DFT results

## Al4SnSiO10 [Amm2]
DFT-LDA results
remark: doubtful: it includes the strain energy of another functional's geometry
ΔH$_f$: -2.94 eV/atom

## InAl2N2P [P3m1]
DFT-LDA results
N(E) within ~0.4 eV of E$_F$: 0.071 states/eV per atom

## YSc$_4$N$_5$ [C2/m, No. 12], (100)-oriented surface, 18.8-Å-thick slab
PET-OMAD-S (machine-learned potential) results
surface energy: 2.99 J m-2

## Cd$_5$ZnS$_2$Se$_4$ [P3m1, No. 156]
r²SCAN results
length of lattice vector a: 4.219 Å
length of lattice vector c: 20.78 Å